First-principles data

tetragonal ZrGe5Ta2C2 (I4/mmm, No. 139); r2SCAN+SOC (remark: doubtful: the cell and its end members may not have kept one structure); energy relative to the composition-weighted average of Zr3TaC and Ge3TaC in their Pm-3m forms -148.0 meV per atom